First-principles data

Compound	Space group	Case	Functional	Remark	Result
Sb4As3Br3	P-1	neutral Sb vacancy (VSb) (site 2 of 2), 40-atom cell	PBE+D3(BJ)	-	mean outward displacement of first-shell atoms from the defect site -0.034 Å; largest atomic shift in the host crystal 0.962 Å
fluorite-type CoSi2	Fm-3m	(111) surface, 18.6 Å film	MACE-MPA-0 (machine-learned potential)	-	surface formation energy 1.5 J m⁻²
D023 HfAl3	-	Zr replacing Hf (ZrHf), 25% Zr	GGA-PBE	-	unit cell dimension a 4.004 Å; c lattice constant 17.23 Å; mean distance between the dopant and its 12 nearest neighbours 2.910 Å; relative change in volume per atom 0.401 %
HgZnS2(11-20) surface	P3m1	3.9 Å film	GGA-PBEsol	-	mean nearest-neighbour (NN) spacing 2.296 Å; slab thickness d between the centres of the outermost atoms 2.557 Å; minimum interatomic distance 2.244 Å
NaH	Fm-3m	(110) surface, 8.5 Å film	revPBE+D3	-	EA 1.6 eV
AgMnPO4	P-1	-	GGA-PBE	-	largest on-site spin moment 4.499 μB
NaLiNb2O6	R3	-	GGA-PBEsol	-	bulk modulus B 83 GPa
Al4PAs2Sb	Cm	(010) surface, 4.1 Å film	HSE	-	computed Eg (direct) 2.715 eV
InGa3AsPSb2(010) surface	Cm	6.3 Å film	r²SCAN	-	EA 4.7 eV
BaSr3Sn4O12	Im-3m	-	GGA-PBE	doubtful: the cell and its end members may not have kept one structure	alloy formation enthalpy from the Pm-3m parent compounds BaSnO3 and SrSnO3 1.667 meV/atom
B2 FeRh(110) surface	Pm-3m	8.5 Å film	GGA-PBE	-	mean nearest-neighbour (NN) spacing 2.560 Å; slab thickness d between the centres of the outermost atoms 6.466 Å; minimum interatomic distance 2.512 Å
SiGe	Iba2	-	GFN1-xTB (tight binding)	-	electronic density of states near the Fermi level (within about 0.4 eV) 0.186 states/eV per atom
ZrSn3C4	P-43m	-	GGA-PBE	-	bulk modulus B 120 GPa
SiSn(001) surface	Pmma	12.2 Å film, hydrogen-capped	HSE	-	computed Eg (direct) 0.995 eV
CuPt-type InGaAs2(11-20) surface	-	12.5 Å film	PBEsol+D3	-	EA 4.0 eV
Pt3Al	P4/mbm	Zn substituting for Pt (site 1 of 3), 4.17% Zn	GGA-PBEsol	-	electronic density of states near the Fermi level (within about 0.4 eV) 0.450 states/eV per atom
Sn3Se3S2O	-	sheet	GGA-PBEsol	-	ionization energy 6.1 eV
TaMoSe4	Cm	-	optB88-vdW	-	heat of formation -0.7 eV/atom
Ga7AlN2P6	R3m	Zn replacing Ga (ZnGa) (site 2 of 7), 4.76% Zn	revPBE	doubtful	total magnetic moment per cell 0.000 μB; largest on-site spin moment 0.000 μB
In2GaAs3	P3m1	(11-20) surface, 8.4 Å film	r²SCAN	doubtful: it includes the strain energy of another functional's geometry	surface formation energy 0.6 J m⁻²
Si3CGe2	Imm2	P replacing Ge (PGe), 25% P	GGA-PBEsol	-	electronic density of states near the Fermi level (within about 0.4 eV) 0.152 states/eV per atom
WIrO4	P-421m	-	GGA-PBEsol	-	unit cell dimension a 4.576 Å; c lattice constant 6.305 Å; density 11.07 g/cm3; mean nearest-neighbour (NN) spacing 1.951 Å; minimum interatomic distance 1.921 Å
ZrTi4N5	I4/m	vanadium replacing Ti, 1 in 16	GGA-PBEsol	-	electronic density of states near the Fermi level (within about 0.4 eV) 0.426 states/eV per atom
BiInSe2Te	R3m	sheet, 1 layer	PBE+D3(BJ)	-	mean nearest-neighbour (NN) spacing 2.848 Å; thickness excluding van der Waals radii 7.017 Å; unit cell dimension a 4.130 Å
MgIr2Si	Fm-3m	-	revTPSS	-	electronic density of states near the Fermi level (within about 0.4 eV) 0.426 states/eV per atom
ZnSnO3(001) surface	C2/m	11.8 Å film	HSE06@PBE	-	ionization energy 9.1 eV
ScInGaAlO6	R3	neutral Ga-on-Sc antisite, 40-atom cell	GGA-PBEsol	-	mean outward displacement of first-shell atoms from the defect site -0.067 Å; largest atomic shift in the host crystal 0.088 Å
TiSiO4	C2	N substituting for O (site 1 of 2), under +0.5% of biaxial strain in the (110) plane ({100} on the underlying cubic axes), 25% N	GGA-PBE	-	unit cell dimension a 8.149 Å; b 7.990 Å; c lattice constant 5.712 Å; mean distance between the dopant and its 2 nearest neighbours 1.783 Å; relative change in volume per atom 3.257 %
CoNi2Si6	Immm	(100) surface, 5.7 Å film	r²SCAN	doubtful	electronic density of states near the Fermi level (within about 0.2 eV) 0.491 states/eV per atom
WMoS2Se2	Cm	-	MS2	doubtful: it includes the strain energy of another functional's geometry	heat of formation -0.7 eV/atom
YHg(110) surface	Pm-3m	13.0 Å film	r²SCAN	-	E_vac − EF 3.7 eV
BiSbSe3	Cm	2D slab, 1 layer	r2SCAN+rVV10	doubtful	EA 4.9 eV